Computed values

Task: estimate the r2SCAN meta-GGA result for the (010) surface of Nb14O17 (Cmmm).
Answer: electron work function 3.0 eV

Q: What does r2SCAN meta-GGA give for a (11$\bar{2}$0) slab of Sc$_2$MoAl$_3$ (R$\bar{3}$m, no. 166)?
A: The electron work function is 4.2 eV.

Q: What does r2SCAN meta-GGA give for a (11$\bar{2}$0) slab of Rh$_2$HfSn (P6$_3$/mmc, no. 194)?
A: The electron work function is 4.5 eV.

Task: estimate the r²SCAN+D4 result for a (0001) slab of TaWSe$_4$ (P$\bar{3}$m1, no. 164).
Answer: electron work function 4.6 eV

Q: What does r2SCAN meta-GGA give for a (001) slab of W$_3$Ni$_4$Pd$_4$ (C2/m, no. 12) (no spin)?
A: The electron work function is 4.4 eV.

Q: What does r2SCAN meta-GGA give for the (021) surface of Sr2Zn3In5 (Ibam)?
A: The electron work function is 3.8 eV.

Q: What does r2SCAN meta-GGA give for the (10-11) surface of BaPdAs (P63/mmc)?
A: The electron work function is 3.0 eV.

Task: estimate the r2SCAN meta-GGA result for a (100) slab of Mg$_4$TiPd$_5$ (Cmmm, no. 65).
Answer: electron work function 4.2 eV